Computed values

r2SCAN+rVV10 with HSE06 band edges run on P4/nmm LiOH(001) grown on R-3c Al2O3(01-12) finished: ΔEv (film relative to the substrate) = -1.15 eV, ΔEc (film relative to the substrate) = -3.16 eV
r2SCAN+rVV10 with HSE06 band edges run on I-4 ZnAl2Se4(100) grown on Amm2 KNbO3(100) finished: ΔEv (film relative to the substrate) = -1.53 eV, ΔEc (film relative to the substrate) = -1.59 eV
r2SCAN+rVV10 with HSE06 band edges run on I41/amd Mg2NF(001) on R-3m Sr2NI(0001) finished: ΔEv (film relative to the substrate) = 1.26 eV, ΔEc (film relative to the substrate) = 2.14 eV
r2SCAN+rVV10 with HSE06 band edges run on Immm Na2PtO2(001) on F-43m CdTe(110) finished: ΔEv (film relative to the substrate) = -0.358 eV, ΔEc (film relative to the substrate) = 1.54 eV
r2SCAN+rVV10 with HSE06 band edges run on 4H SiC(11-20) grown on P63mc ZnO(10-10) finished: ΔEv (film relative to the substrate) = 1.82 eV, ΔEc (film relative to the substrate) = 2.44 eV
r2SCAN+rVV10 with HSE06 band edges run on I4mm Pb2ZrTiO6(100) [perovskite (110)] grown on F-43m InP(110), fit 2 finished: ΔEv (film relative to the substrate) = -1.72 eV
r2SCAN+rVV10 with HSE06 band edges run on Pnma BaI2(100) grown on Fd-3m La2Sn2O7(100) finished: ΔEv (film relative to the substrate) = 1.36 eV, ΔEc (film relative to the substrate) = 0.820 eV
r2SCAN+rVV10 with HSE06 band edges run on P42/mnm MgSb2O6(001) grown on P213 RuSi(100), fit 2 finished: ΔEv (film relative to the substrate) = -3.13 eV, ΔEc (film relative to the substrate) = -0.551 eV
r2SCAN+rVV10 with HSE06 band edges run on Cmcm AgCuS(010) grown on Pm-3m RbGeI3(110) finished: ΔEv (film relative to the substrate) = -0.000832 eV, ΔEc (film relative to the substrate) = 0.770 eV
r2SCAN+rVV10 with HSE06 band edges run on I-42d AgAlTe2(110) on P42/mnm MgF2(100) finished: ΔEv (film relative to the substrate) = 6.08 eV, ΔEc (film relative to the substrate) = -1.59 eV
r2SCAN+rVV10 with HSE06 band edges run on P42/nmc ZrO2(001) grown on P4/nmm BiOF(001) finished: ΔEv (film relative to the substrate) = -0.135 eV, ΔEc (film relative to the substrate) = 1.35 eV
r2SCAN+rVV10 with HSE06 band edges run on Pmc21 InGaN2(100) [wurtzite (11-20)] grown on Pm-3m KTaO3(100) finished: ΔEv (film relative to the substrate) = 2.02 eV, ΔEc (film relative to the substrate) = 0.186 eV
r2SCAN+rVV10 with HSE06 band edges run on R-3m Bi2Se3(0001) grown on P43212 Cu2S(102) finished: ΔEv (film relative to the substrate) = -0.534 eV, ΔEc (film relative to the substrate) = -1.63 eV
r2SCAN+rVV10 with HSE06 band edges run on P21/c LaTaO4(001) grown on R3m MoS2(0001) finished: ΔEv (film relative to the substrate) = -1.27 eV, ΔEc (film relative to the substrate) = 2.31 eV
r2SCAN+rVV10 with HSE06 band edges run on P3121 AlAsO4(01-12) grown on P3221 SiO2(10-11), fit 2 finished: ΔEv (film relative to the substrate) = -0.535 eV, ΔEc (film relative to the substrate) = -2.17 eV
r2SCAN+rVV10 with HSE06 band edges run on Fm-3m SrTe(100) grown on F-43m NdPdBi(110), fit 2 (remark: 4f levels left out) finished: ΔEv (film relative to the substrate) = -1.47 eV, ΔEc (film relative to the substrate) = 0.517 eV
r2SCAN+rVV10 with HSE06 band edges run on R-3m CaCN2(11-20) on P63/mmc WSe2(0001) finished: ΔEv (film relative to the substrate) = -0.0340 eV, ΔEc (film relative to the substrate) = 3.40 eV
r2SCAN+rVV10 with HSE06 band edges run on Pm-3m BaSnO3(100) grown on I41/amd HfSiO4(110) finished: ΔEv (film relative to the substrate) = 0.768 eV, ΔEc (film relative to the substrate) = -3.94 eV
r2SCAN+rVV10 with HSE06 band edges run on I4/mmm OsAl2(101) on P63/mmc MoSe2(0001) finished: ΔEv (film relative to the substrate) = 0.842 eV, ΔEc (film relative to the substrate) = 0.474 eV
r2SCAN+rVV10 with HSE06 band edges run on Pnma YScO3(100) on P-43m Cu3VS4(110) finished: ΔEv (film relative to the substrate) = -1.64 eV, ΔEc (film relative to the substrate) = 2.66 eV
r2SCAN+rVV10 with HSE06 band edges run on R-3m BaTiF6(11-20) grown on I-42d CuAlS2(101) finished: ΔEv (film relative to the substrate) = -5.43 eV, ΔEc (film relative to the substrate) = -1.93 eV
r2SCAN+rVV10 with HSE06 band edges run on Fm-3m ZrO2(110) grown on R-3c InBO3(10-11) finished: ΔEv (film relative to the substrate) = 1.23 eV, ΔEc (film relative to the substrate) = 1.47 eV
r2SCAN+rVV10 with HSE06 band edges run on P63/mmc WS2(0001) on P-3m1 CaMg2As2(0001) finished: ΔEv (film relative to the substrate) = -1.02 eV, ΔEc (film relative to the substrate) = -1.36 eV
r2SCAN+rVV10 with HSE06 band edges run on Pnma YF3(101) grown on C2/c NdNbO4(22-1) (remark: 4f levels left out) finished: ΔEv (film relative to the substrate) = -2.85 eV, ΔEc (film relative to the substrate) = 2.28 eV